DFT results

With MS0, we obtain for BaGaAlSe4 in No. 125 a volume of 29.7 Å³ per atom.